First-principles data

formula & functional & electronic permittivity \\
\hline
orthorhombic barium disilicate & PBE & 2.73 \\